According to HSE06 + one-dimensional multiphonon theory, a substitutional Re impurity at the Al site (Re_Al) in wurtzite aluminum nitride (P63mc) (spin-polarized, total moment 1 μB at charge state -1 and 0 μB at charge state -2, not the lowest-energy structure but a metastable one at charge state -1) (remark: such values missed their lab check badly, and real capture can be far faster) has an electron capture cross-section σn at 300 K via direct multiphonon emission, defect charge q = -1 before capture of 9.8e-17 cm², an electron capture cross-section σn at 150 K via direct multiphonon emission, defect charge q = -1 before capture of 2.3e-17 cm², an electron capture cross-section σn at 450 K via direct multiphonon emission, defect charge q = -1 before capture of 1.8e-16 cm², an electron capture coefficient Cn at 300 K by direct multiphonon capture, initial charge state -1 of 2.1e-09 cm³/s and an activation energy of the electron capture cross-section near 300 K, charge state -1 of 0.04 eV.
According to transition-state theory on HSE06-D3(BJ)//r2SCAN+rVV10, the etch step *AlCl + HF(g) → *AlCl-F + H (on 1 O) (HF splitting its H-F bond) on surface-chlorinated α-Al2O3(0001) with terminal Cl and bridging OH coverages of 5.1 and 5.1 nm⁻², respectively (computational cell spanning 1.37 nm² in the surface plane) (remark: not checked against measurements; the saddle may be that of another motion) has a common logarithm of the rate in s⁻¹ per empty site for crossing the barrier from the gas at 1 Torr and 25 °C of 3.3, a common logarithm of the rate in s⁻¹ per empty site for crossing the barrier from the gas at 1 Torr and 250 °C of 2.8, a common logarithm of the rate in s⁻¹ per empty site for crossing the barrier from the gas at 1 Torr and 600 °C of 2.7, a log base 10 of the per-second reaction rate constant of the adsorbed species at 25 °C of 6.9, a log base 10 of the per-second reaction rate constant of the adsorbed species at 250 °C of 9.3 and a log base 10 of the per-second reaction rate constant of the adsorbed species at 600 °C of 10.5.
At the r2SCAN molecular dynamics level, the recoil ejection of Hf(NH2) from the surface of aminated monoclinic HfO2(001) with 3.8 bridging NH2 per 100 Å² and 3.8 bridging OH per 100 Å² (Hf(NH2) with its shared ligands kicked outward normal to the surface, its Hf bonded to 5 surface O atoms and its N atoms making 1 bonds to surface Hf, Hf 2.15 Å under the uppermost atom, 1.06 nm², 0 K) (remark: not checked against measurements; may be off, as the trajectory didn't conserve energy well) shows an estimated residual outward kinetic energy of HfO(NH2)(OH) after escape, for a recoil energy of 14.65 eV of 0.54 eV.
According to PBEsol on HSE06 geometries, a substitutional Cl impurity at the O site adjacent to a substitutional F impurity at the O site (Cl_O–F_O) in monoclinic zirconia (charge -1, spin 1/2, on the O site with 3 Zr at a mean 2.09 Å and the O site with 3 Zr at a mean 2.09 Å, about C1 symmetry, nucleus: O with 4 Zr at 2.15 to 2.26 Å, 3.81 Å from the atom with the most spin) (remark: this charge is never the stable one) has a ¹⁷O isotropic hyperfine coupling constant of 0.30 MHz, a uniaxial hyperfine constant b of the oxygen-17 nucleus (A∥ = a + 2b) of -3.23 MHz, a ¹⁷O nuclear quadrupole coupling e²Qq/h of -0.48 MHz and an atomic spin population (Voronoi partitioning) of 0.035 electrons.
According to ωB97M-V/SMD//B3LYP-D4, aqueous-phase Si–N bond cleavage by H2O in the silicon nitride model cluster SiF3-NHSiF3 (associative route in pure H₂O, 3 explicit waters in addition to the reactants) (remark: this method missed its lab check; in ωB97M-V/SMD it lies below a neighboring minimum, so is no barrier from that side) has a ΔG(separated reactants → TS2) at 25 °C (H transfer) of -18.9 kJ/mol.
According to harmonic transition-state theory on RPBE//rev-vdW-DF2, the bond scission of adsorbed CCHC(O)O that gives CCHCO* and O* on platinum (111) has a 200 °C forward rate constant, log10(k/s⁻¹) of -4.0, a 300 °C forward rate constant, log10(k/s⁻¹) of -1.0, a 400 °C forward rate constant, log10(k/s⁻¹) of 1.1 and a log10 of the site-normalized backward rate constant in s⁻¹ at unit coverages, 300 °C of 3.5.
According to HSE06, interstitial oxygen in amorphous indium zinc oxide (In:Zn = 1:1) (where, in charge state 0, a peroxide bond joins an O lying 1.96 and 2.09 Å from two Zn atoms to an O lying 2.06 Å from Zn and 2.13 Å from In) (remark: a learned potential made the glass; not checked against measurements, and a related check on crystals missed; a single hole may be bound too weakly; one site in one model) has a charge-state transition level (0/−1) under the CBM of -0.07 eV, a charge-state transition level (−1/−2) under the CBM of 1.04 eV, a charge-state transition level (0/−1) referenced to the VBM of 1.94 eV and a charge-state transition level (−1/−2) referenced to the VBM of 0.83 eV.
According to r²SCAN, a Zn atom (bonded to 4 O; 2.87 Å from the defect) at an O vacancy (charge +2; the missing O was bonded to 2 In and 1 Ga; nearest metals Ga at 2.3 Å, In at 2.5 Å, In at 2.6 Å, Zn at 2.9 Å and In at 3.1 Å) in amorphous In-Ga-Zn oxide (In:Ga:Zn = 3:2:1) (remark: not checked against measurements; a learned potential made the glass; without the cell's charged background, about 0.2 eV higher per unit of positive charge; with the core hole its sign may differ) has a Zn 1s binding energy shift in the initial-state approximation, relative to the Zn mean in the pristine film of -0.15 eV and an initial-state contribution to the Zn 1s binding energy shift, referenced to the same atom with no defect present of -0.21 eV.
At the HISS level, a substitutional Pt impurity at the Sn site (Pt_Sn) in rutile tin dioxide (net magnetization 1 μB (q = +1), 0 μB (q = 0)) (remark: such values missed their lab check) shows an Eem for electron capture at q = +1 (vertical, if radiative) of 2.12 eV, a Franck-Condon photoionization energy for electron release from charge 0 of 3.73 eV, a vertical photoluminescence energy for hole capture at charge 0 of 0.32 eV and a vertical photoionization energy for hole emission from charge state +1 of 1.93 eV.
At the r²SCAN level, an O atom (bonded to 4 Zn; 2.93 Å from the defect) at interstitial H (charge -1; as a hydroxyl; nearest metals Zn at 2.4 Å, Zn at 2.5 Å, Zn at 2.5 Å, Zn at 2.8 Å and Zn at 3.1 Å) in a-GaZnO (Ga:Zn = 1:5) (remark: such values missed their lab check; a learned potential made the glass; it may ionize in a larger cell; metals trap two of the electrons, and in HSE06 such forms are almost never as stable as charge +1) shows a C_Q (e²qQ/h) of ¹⁷O of 2.21 MHz and an asymmetry ηQ of the quadrupole coupling tensor of 0.68.
At the HSE06 on r2SCAN geometries level, a Zn atom (bonded to 5 O at 1.97 to 2.10 Å) in amorphous In-Ga-Zn oxide (In:Ga:Zn = 1:4:1) (defect-free, quenched sample 7) (remark: such values missed their lab check; a learned potential made the glass) shows a ⁶⁷Zn quadrupole coupling C_Q (eQV_zz/h) of 10.6 MHz.
At the r²SCAN level, an O atom (bonded to 2 Ga and 1 Zn at 1.83 to 1.93 Å) in a-GaZnO (Ga:Zn = 5:1) (defect-free quenched configuration #7) (remark: such values missed their lab check; a learned potential made the glass) shows a C_Q (e²qQ/h) of ¹⁷O of 5.74 MHz and an asymmetry ηQ of the quadrupole coupling tensor of 0.60.
At the B3LYP-D4/C-PCM level, the second transition state in the aqueous cleavage of the Si-O bond of Si-OH at a corner of the cube Si8O12, whose other corners bear H (a cluster model of SiO2) by H3PO4 (3 further explicit waters, etchant at 1 mol/L, associative path; at this point: 3 H transfers) (remark: a structure keeps a stray imaginary mode; the vibrations don't confirm a saddle) shows a d(Si–O) for the bond to the leaving group of 1.735 Å and an imag. freq. (abs. value) of 6 cm^-1.
At the r²SCAN level, a vacancy of P next to interstitial H in zinc-blende GaP (F-43m) (charge 0, C2v symmetry, local vibrational mode: the 2nd highest of 3, a bend or wag of H across its bonds to Ga and Ga) (remark: the cell may be too small; may depend on the cell's size and k-points) shows a harmonic vibrational wavenumber of 769 cm^-1 and a harmonic wavenumber with deuterium substituted for the hydrogen atom of the defect of 547 cm^-1.
At the r²SCAN level, Be1 Cu1 (Pm-3m) ([110] tensile deformation with full transverse and shear relaxation) (remark: past the first instability in r2SCAN) shows a lateral strain normal to both the tensile axis and [001] at 22.5% elongation of 2.3 % and a lateral strain normal to both the tensile axis and [001] at 25% elongation of 2.4 %.
According to DD-PBE0 on HSE06 geometries, Mg on Ga's site next to Mg on Ga's site in beta-Ga2O3 (C2/m) (charge +1, spin 3/2, on the Ga site with 6 O at a mean 2.00 Å and the Ga site with 6 O at a mean 2.00 Å, about C1 symmetry, nucleus: Mg with 6 O at 2.01 to 2.15 Å, part of the defect, 3.58 Å from the atom with the most spin) has a CQ(²⁵Mg) of -4.75 MHz and an atomic spin population (Voronoi partitioning) of -0.003 electrons.